HSE06 on r2SCAN+rVV10 geometries run on antipolar orthorhombic (Pbca) ZrO2 with Ba on 3.12% of the cation sites and compensating vacancies on 1.56% of the O sites, clamped to the polar phase's (111) plane at 0% biaxial strain, in its own lowest orientation, one quasi-random Zr31BaO63 cell (remark: not checked against measurements) finished: relative energy with respect to the ferroelectric Pca2_1 film = -8.2 meV per formula unit
DFT-r2SCAN run on P21/c phase of HfO₂, clamped to the polar phase's (111) plane at +3% biaxial strain, in its own lowest orientation (remark: not checked against measurements) finished: relative energy with respect to the ferroelectric Pca2_1 film = -56.9 meV per formula unit
DFT-PBEsol run on Mg-doped monoclinic HfO₂ (P21/c) with Mg on 3.12% of cation sites and charge-compensating vacancies on 1.56% of O sites, clamped to the polar phase's (001) plane at -3% biaxial strain, in its own lowest orientation, one quasi-random Hf31MgO63 cell (remark: not checked against measurements) finished: relative energy with respect to the ferroelectric Pca2_1 film = -48.2 meV per formula unit
DFT-r2SCAN run on monoclinic HfO₂ (P21/c) with uncompensated O vacancies on 1.56% of O sites, clamped to the polar phase's (001) plane at +2% biaxial strain, in its own lowest orientation, Hf32O63 cell (remark: not checked against measurements) finished: relative energy with respect to the ferroelectric Pca2_1 film = -88.8 meV per formula unit
DFT-r2SCAN run on antipolar orthorhombic (Pbca) ZrO₂ doped with 6.25 cat.% Ce, clamped to the polar phase's (001) plane at -2% biaxial strain, in its own lowest orientation, one quasi-random Zr30Ce2O64 cell (remark: not checked against measurements) finished: relative energy with respect to the ferroelectric Pca2_1 film = -33.5 meV per formula unit
HSE06 on r2SCAN+rVV10 geometries run on antipolar orthorhombic (Pbca) Hf₀.₅Zr₀.₅O₂ doped with 6.25 cat.% Ti, clamped to the polar phase's (001) plane at +3% biaxial strain, in its own lowest orientation, one quasi-random Hf15Zr15Ti2O64 cell (remark: not checked against measurements) finished: relative energy with respect to the ferroelectric Pca2_1 film = 11.4 meV per formula unit
DFT-PBEsol run on polar orthorhombic (Pca21) Hf₀.₅Zr₀.₅O₂ with Mg on 3.12% of the cation sites and compensating vacancies on 1.56% of the O sites, clamped to the polar phase's (111) plane at +3% biaxial strain, in its own lowest orientation, one quasi-random Zr16Hf15MgO63 cell (remark: not checked against measurements) finished: relative energy with respect to the ferroelectric Pca2_1 film = 0.0 meV per formula unit
DFT-PBEsol run on polar orthorhombic (Pca21) ZrO₂ with Gd on 6.25% of the cation sites and compensating vacancies on 1.56% of the O sites, clamped to the polar phase's (111) plane at +1% biaxial strain, in its own lowest orientation, one quasi-random Zr30Gd2O63 cell (remark: not checked against measurements) finished: relative energy with respect to the ferroelectric Pca2_1 film = 0.0 meV per formula unit
DFT-PBEsol run on monoclinic (P21/c) HfO2 with Sr on 3.12% of the cation sites and compensating vacancies on 1.56% of the O sites, clamped to the polar phase's (001) plane at -3% biaxial strain, in its own lowest orientation, one quasi-random Hf31SrO63 cell (remark: not checked against measurements) finished: relative energy with respect to the ferroelectric Pca2_1 film = -36.1 meV per formula unit
DFT (LDA) run on Ca-doped monoclinic HfO₂ (P21/c) with Ca on 3.12% of cation sites and charge-compensating vacancies on 1.56% of O sites, clamped to the polar phase's (111) plane at +3% biaxial strain, in its own lowest orientation, one quasi-random Hf31CaO63 cell (remark: not checked against measurements) finished: relative energy with respect to the ferroelectric Pca2_1 film = -49.1 meV per formula unit
DFT-r2SCAN run on polar orthorhombic (Pca21) Hf₀.₅Zr₀.₅O₂ with Gd on 6.25% of the cation sites and compensating vacancies on 1.56% of the O sites, clamped to the polar phase's (111) plane at +2% biaxial strain, in its own lowest orientation, one quasi-random Hf15Zr15Gd2O63 cell (remark: not checked against measurements) finished: relative energy with respect to the ferroelectric Pca2_1 film = 0.0 meV per formula unit
DFT-PBEsol run on Y-doped, O-deficient tetragonal ZrO₂ (P42/nmc) with Y on 6.25% of cation sites and compensating vacancies on 1.56% of O sites, clamped to the polar phase's (111) plane at 0% biaxial strain, in its own lowest orientation, one quasi-random Zr30Y2O63 cell (remark: the same calculation in r2SCAN+rVV10 missed its lab check) finished: relative energy with respect to the ferroelectric Pca2_1 film = 0.0 meV per formula unit
HSE06 on r2SCAN+rVV10 geometries run on tetragonal (P42/nmc) Hf0.5Zr0.5O2 with Y on 6.25% of the cation sites and compensating vacancies on 1.56% of the O sites, clamped to the polar phase's (001) plane at -3% biaxial strain, in its own lowest orientation, one quasi-random Hf15Zr15Y2O63 cell (remark: the same calculation in r2SCAN+rVV10 missed its lab check) finished: relative energy with respect to the ferroelectric Pca2_1 film = -12.0 meV per formula unit
HSE06 on r2SCAN+rVV10 geometries run on polar orthorhombic (Pca21) ZrO2 with Sc on 6.25% of the cation sites and compensating vacancies on 1.56% of the O sites, clamped to the polar phase's (001) plane at 0% biaxial strain, in its own lowest orientation, one quasi-random Zr30Sc2O63 cell (remark: not checked against measurements) finished: relative energy with respect to the ferroelectric Pca2_1 film = 0.0 meV per formula unit
HSE06 on r2SCAN+rVV10 geometries run on Y- and Ta-codoped o-ZrO₂ (Pca2₁), Y at 6.25% and Ta at 6.25% of the cation sublattice, clamped to the polar phase's (001) plane at -2% biaxial strain, in its own lowest orientation, one quasi-random Zr28Y2Ta2O64 cell (remark: not checked against measurements) finished: relative energy with respect to the ferroelectric Pca2_1 film = -20.5 meV per formula unit
DFT (LDA) run on t-phase Hf₀.₅Zr₀.₅O₂ (space group P42/nmc), clamped to the polar phase's (001) plane at -3% biaxial strain, in its own lowest orientation, one quasi-random Hf16Zr16O64 cell (remark: the same calculation in r2SCAN+rVV10 missed its lab check) finished: relative energy with respect to the ferroelectric Pca2_1 film = 1.0 meV per formula unit
DFT-PBEsol run on polar orthorhombic (Pca21) ZrO₂ with Mg on 3.12% of the cation sites and compensating vacancies on 1.56% of the O sites, clamped to the polar phase's (111) plane at -3% biaxial strain, in its own lowest orientation, one quasi-random Zr31MgO63 cell (remark: not checked against measurements) finished: relative energy with respect to the ferroelectric Pca2_1 film = -0.1 meV per formula unit
DFT-r2SCAN run on antipolar orthorhombic (Pbca) ZrO₂ doped with 6.25 cat.% Ti, clamped to the polar phase's (001) plane at -3% biaxial strain, in its own lowest orientation, one quasi-random Zr30Ti2O64 cell (remark: not checked against measurements) finished: relative energy with respect to the ferroelectric Pca2_1 film = -69.2 meV per formula unit
r2SCAN+rVV10 run on Al-doped, O-deficient tetragonal HfO₂ (P42/nmc) with Al on 6.25% of cation sites and compensating vacancies on 1.56% of O sites, clamped to the polar phase's (001) plane at -3% biaxial strain, in its own lowest orientation, one quasi-random Hf30Al2O63 cell (remark: this method missed its lab check; the tetragonal cell is distorted, and is tetragonal only on average) finished: relative energy with respect to the ferroelectric Pca2_1 film = -3.2 meV per formula unit
DFT-PBEsol run on antipolar orthorhombic (Pbca) HfO₂ doped with 6.25 cat.% Si, clamped to the polar phase's (001) plane at -2% biaxial strain, in its own lowest orientation, one quasi-random Hf30Si2O64 cell (remark: not checked against measurements) finished: relative energy with respect to the ferroelectric Pca2_1 film = -5.1 meV per formula unit
DFT (LDA) run on Ca-doped, O-deficient tetragonal ZrO₂ (P42/nmc) with Ca on 3.12% of cation sites and compensating vacancies on 1.56% of O sites, clamped to the polar phase's (001) plane at -3% biaxial strain, in its own lowest orientation, one quasi-random Zr31CaO63 cell (remark: the same calculation in r2SCAN+rVV10 missed its lab check) finished: relative energy with respect to the ferroelectric Pca2_1 film = -40.3 meV per formula unit
HSE06 on r2SCAN+rVV10 geometries run on tetragonal Hf₀.₅Zr₀.₅O₂:Ce (P42/nmc, Ce at 6.25% of cations), clamped to the polar phase's (001) plane at -3% biaxial strain, in its own lowest orientation, one quasi-random Hf15Zr15Ce2O64 cell (remark: the same calculation in r2SCAN+rVV10 missed its lab check) finished: relative energy with respect to the ferroelectric Pca2_1 film = 2.0 meV per formula unit
r2SCAN+rVV10 run on monoclinic Hf₀.₅Zr₀.₅O₂, space group P21/c, with Ge substituted on 6.25% of the cation sublattice, clamped to the polar phase's (111) plane at -1% biaxial strain, in its own lowest orientation, one quasi-random Hf15Zr15Ge2O64 cell (remark: not checked against measurements; the monoclinic phase is strongly distorted) finished: relative energy with respect to the ferroelectric Pca2_1 film = -1.2 meV per formula unit
DFT-PBEsol run on tetragonal (P42/nmc) ZrO2 with Sr on 3.12% of the cation sites and compensating vacancies on 1.56% of the O sites, clamped to the polar phase's (001) plane at +1% biaxial strain, in its own lowest orientation, one quasi-random Zr31SrO63 cell (remark: the same calculation in r2SCAN+rVV10 missed its lab check; the tetragonal cell is distorted, and is tetragonal only on average) finished: relative energy with respect to the ferroelectric Pca2_1 film = 24.9 meV per formula unit